r²SCAN predicts that H interstitial (H_i) near the interface, o-Hf0.5Zr0.5O2(100) on a-SiO2 (6.4 Å from interface 1 in a-SiO2, bonded to 1 O for q = +1 and to 1 Si for q = -1) (remark: one site in one model; shallow levels aren't counted; its depth differs with its charge) has a stable charge state with the Fermi level at the VBM of orthorhombic Hf0.5Zr0.5O2 of 1 e and an equilibrium defect charge state for E_F at the orthorhombic Hf0.5Zr0.5O2 CBM of -1 e.